DFT results

With GGA-PBEsol, we obtain for RuRh2Co (R-3m) a lowest Γ-point phonon frequency excluding acoustic modes (imaginary reported as negative) of 100.4 cm^-1.
With r²SCAN, we obtain for a neutral H interstitial in Nb2MoAl3N6 (P3m1) (48-atom cell) (remark: doubtful: the cells may differ in a second way, such as a distortion that only some of them made, so their differences needn't come from the stated change) an average DOS within approximately ±0.4 eV of the Fermi level of 0.344 states/eV per atom.